DFT results

compound & method & remark & result \\
\hline
decomposition SiCl$_{2}$F$_{2}$* → SiClF$_{2}$* + Cl* over Ni-terminated δ-Ni$_{2}$Si(100), indexed with b < a < c & rev-vdW-DF2 & - & length of the breaking Si-Cl bond in the transition state 2.11 Å; absolute value of the transition-state imaginary frequency, frozen slab 72 cm-1; net QTAIM charge on the adsorbate in the transition state -0.17 e; zero-point energy correction to the forward activation energy -0.02 eV \\
conversion of SiCl* + H* to HCl* + Si* over PtSi(011) with Si termination (b the shortest axis, c the longest) & rev-vdW-DF2 & - & length of the breaking Si-Cl bond in the transition state 2.55 Å; transition-state Cl–H distance for the bond being formed 1.50 Å; absolute value of the transition-state imaginary frequency, frozen slab 369 cm-1; net QTAIM charge on the adsorbate in the transition state 0.29 e; zero-point energy correction to the forward activation energy -0.13 eV \\
the reaction SiCl* → Cl* + Si* on Ru(0001) & rev-vdW-DF2 & - & length of the breaking Si-Cl bond in the transition state 2.53 Å; absolute value of the transition-state imaginary frequency, frozen slab 101 cm-1; net QTAIM charge on the adsorbate in the transition state 0.10 e; zero-point energy correction to the forward activation energy -0.02 eV \\
the reaction SiCl3F* → SiCl2F* + Cl* on Si-terminated C54-TiSi2(111) & rev-vdW-DF2 & - & length of the breaking Si-Cl bond in the transition state 2.28 Å; absolute value of the transition-state imaginary frequency, frozen slab 70 cm-1; net QTAIM charge on the adsorbate in the transition state -0.41 e; zero-point energy correction to the forward activation energy -0.03 eV \\
surface decomposition of SiClF$_{3}$* to SiF$_{3}$* + Cl* on the Si termination of tetragonal-phase WSi$_{2}$(112) & rev-vdW-DF2 & - & length of the breaking Si-Cl bond in the transition state 2.23 Å; absolute value of the transition-state imaginary frequency, frozen slab 69 cm-1; net QTAIM charge on the adsorbate in the transition state -0.40 e; zero-point energy correction to the forward activation energy -0.03 eV \\
the reaction SiCl2N(C(CH3)(NCH3))(CH3)* → SiClN(C(CH3)(NCH3))(CH3)* + Cl* on Co/Si-terminated CoSi(100) & rev-vdW-DF2 & - & length of the breaking Si-Cl bond in the transition state 3.49 Å; absolute value of the transition-state imaginary frequency, frozen slab 51 cm-1; net QTAIM charge on the adsorbate in the transition state -0.55 e; zero-point energy correction to the forward activation energy -0.04 eV \\
SiCl$_{2}$N(C(CH$_{3}$)(NCH$_{3}$))(CH$_{3}$)* → SiClN(C(CH$_{3}$)(NCH$_{3}$))(CH$_{3}$)* + Cl* on the Ru/Si-terminated (110) surface of CsCl-type RuSi & rev-vdW-DF2 & - & length of the breaking Si-Cl bond in the transition state 2.77 Å; absolute value of the transition-state imaginary frequency, frozen slab 47 cm-1; net QTAIM charge on the adsorbate in the transition state -0.30 e; zero-point energy correction to the forward activation energy -0.02 eV \\
Cl-transfer step from adsorbed SiCl2CH3 to the Ni(111) surface, SiCl2CH3* → SiClCH3* + Cl* & rev-vdW-DF2 & - & length of the breaking Si-Cl bond in the transition state 2.44 Å; absolute value of the transition-state imaginary frequency, frozen slab 41 cm-1; net QTAIM charge on the adsorbate in the transition state -0.09 e; zero-point energy correction to the forward activation energy -0.02 eV \\
cyclo[C(CH$_{2}$CH$_{3}$)(SiCl)CHCHCHCH](ads) → cyclo[C(CH$_{2}$CH$_{3}$)(Si)CHCHCHCH](ads) + Cl(ads) over Si-terminated NiSi$_{2}$ (111) & rev-vdW-DF2 & - & length of the breaking Si-Cl bond in the transition state 2.57 Å; absolute value of the transition-state imaginary frequency, frozen slab 164 cm-1; net QTAIM charge on the adsorbate in the transition state -0.40 e; zero-point energy correction to the forward activation energy -0.04 eV \\
SiClF* dissociation to SiF* and Cl* on NiSi(010) with mixed Ni/Si termination (indexed with b < a < c) & rev-vdW-DF2 & the surface itself rearranges & length of the breaking Si-Cl bond in the transition state 2.29 Å; absolute value of the transition-state imaginary frequency, frozen slab 49 cm-1; net QTAIM charge on the adsorbate in the transition state -0.10 e; zero-point energy correction to the forward activation energy -0.02 eV \\
the reaction cyclo[C(CH2CH3)(SiCl)CHCHCHCH]* → cyclo[C(CH2CH3)(Si)CHCHCHCH]* + Cl* on Si-terminated IrSi(011) (axes b < a < c) & rev-vdW-DF2 & the saddle has no imaginary mode on a rigid slab & length of the breaking Si-Cl bond in the transition state 2.48 Å; net QTAIM charge on the adsorbate in the transition state -0.79 e; zero-point energy correction to the forward activation energy -0.01 eV \\
the reaction SiCl2CH3* → SiClCH3* + Cl* on Mo(110) & rev-vdW-DF2 & further bonds break past the saddle & length of the breaking Si-Cl bond in the transition state 2.51 Å; absolute value of the transition-state imaginary frequency, frozen slab 33 cm-1; net QTAIM charge on the adsorbate in the transition state -0.62 e; zero-point energy correction to the forward activation energy -0.02 eV \\